Simulation summary

Q: What does HSE06 give for the (010) face of MgZnTe₂ (space group Pna2₁) (d_slab = 17.7 Å)?
A: The calculated band gap is 2.98 eV.

Q: What does HSE06 give for N_Cr⁰ in Z-phase NbCrN (supercell size: 24 atoms)?
A: The density of states within about 0.4 eV of the Fermi level is 0.306 states/eV per atom.

Task: estimate the PBEsol result for AcZnAsO (space group P4/nmm).
Answer: volume 19.7 Å³ per atom

Task: estimate the r2SCAN result for V_Cd⁰ (site 1 of 2) in YCd₂BiO₆ (space group R3) (supercell size: 40 atoms).
Answer: net spin moment of the cell 2 μB and largest spin moment on one atom 0.231 μB

Q: What does r2SCAN+SOC give for Ge_Ga (site 3 of 3) in ScRh₆Ga₅ (space group C2/m) (1 in every 15 substituted)?
A: The density of states within about 0.4 eV of the Fermi level is 0.406 states/eV per atom.

Task: estimate the HSE06 result for Ti₂NbRu₃ (space group P4/mmm).
Answer: formation energy -0.79 eV per atom

Task: estimate the TASK result for Y2Al3S6 (space group C2).
Answer: calculated band gap 0.00 eV

Q: What does PBEsol give for In3Ga3As2Sb4 (space group C222)?
A: The formation energy is 0.01 eV per atom.

Task: estimate the SOGGA result for Ru_Ni⁰ in RuPt₂NiAl₄ (space group I4/mmm) (supercell size: 32 atoms).
Answer: density of states within about 0.4 eV of the Fermi level 0.317 states/eV per atom

Task: estimate the HSE06 result for Sb_S (3-fold site) in LaCuS₂ (space group P2₁/c) (1 in every 16 substituted).
Answer: calculated widest gap near the Fermi level 1.399 eV and calculated gap between filled and empty levels 0.000 eV

Q: What does BLYP give for Pt_Pd (9-fold site) in CaPd₄Al₆ (space group P-6m2) (1 in every 12 substituted)?
A: The density of states within about 0.4 eV of the Fermi level is 0.350 states/eV per atom.

Task: estimate the PBEsol+D3 result for Bi₂SSeTe (space group Pm).
Answer: calculated band gap 0.35 eV

Task: estimate the PBEsol result for the (10-11) face of SrMn₂F₆ (space group P-31m) (d_slab = 3.5 Å).
Answer: surface energy 0.41 J/m²

Q: What does WC give for the (100) face of ScPt₂Zn (space group I-4m2) (d_slab = 7.6 Å)?
A: The work function is 4.25 eV.

Q: What does r2SCAN+SOC give for SrAg₂Al₂ (space group P4/nmm)?
A: The calculated band gap is 0.00 eV.

Task: estimate the HISS result for the (010) face of Ba₂SrTaO₆ (space group C2/m) (d_slab = 12.1 Å).
Answer: density of states within about 0.2 eV of the Fermi level 0.614 states/eV per atom